{"compound": "bilayer of a-HfO2 on top of a-In3GaZn2O8", "system": "O atom (bonded to 3 Hf at 2.00 to 2.10 Å; 2.3 Å from the defect's centre; 3.2 Å into the amorphous HfO2 from the interface) at an O vacancy (charge +2; 5.5 Å into the amorphous HfO2 from the interface) in a stack", "method": "PBEsol ΔSCF on HSE06 geometries", "remark": "atoms' shifts narrowly missed their lab check; one small model of the interface; includes a wider rearrangement of the stack; atoms move off their sites", "final-state term in ΔEB(O 1s), taking the interior mean of the defect-free amorphous HfO2 as zero [eV]": 0.09}
{"compound": "Hf0.5Zr0.5O2/SiO2 on Si(001)", "system": "O atom (bonded to 2 Hf at 1.97 to 2.31 Å and 1 Zr at 2.16 Å; 3.5 Å from the defect's centre; 2.3 Å into the amorphous Hf0.5Zr0.5O2 from the SiO2/Hf0.5Zr0.5O2 interface nearest the channel's lower face) at interstitial H (charge -1; 4.4 Å into the amorphous Hf0.5Zr0.5O2 from the SiO2/Hf0.5Zr0.5O2 interface nearest the channel's lower face) in a stack", "method": "PBEsol ΔSCF on HSE06 geometries", "remark": "atoms' shifts narrowly missed their lab check; one small model of the interface; includes a wider rearrangement of the stack; without the defect, a final state kept from drawing electrons into an empty level", "final-state contribution to the O 1s core-level shift relative to the same atom without the defect [eV]": 0.01}
{"compound": "hydroxyl-covered wurtzite-type ZnO(0001) bearing 5.6 bridge-bonded OH groups per square nanometer", "system": "surface O atom (bonded to Zn, and to C of the adsorbate; accepting an H bond from O; 0.7 Å above the adsorbate-free surface's top heavy atom) beside reacted HCOOH (split into OH (on Zn) and CHO (on O and Zn)), coverage 0.92 per nm²", "method": "r2SCAN ΔSCF on r2SCAN+rVV10 geometries", "remark": "the slab has an unscreened polarization field; other products may be lower", "core-hole screening contribution to the O 1s BE shift relative to the substrate signal [eV]": 1.26}